Calculated properties

Au1 Lu1 O2 (P6_3/mmc); hybrid DFT (HSE06) (remark: doubtful: two programs disagree under PBEsol); mean nearest-neighbour (NN) spacing 2.077 Å; cell parameter along the c axis 12.10 Å
Sn1 Ti1 V2 (Ama2), using the TiNb2Sn cell parameters; DFT (r2SCAN) (remark: doubtful); mean nearest-neighbour (NN) spacing 2.706 Å; mean V-site bond distance (CN = 14) 3.075 Å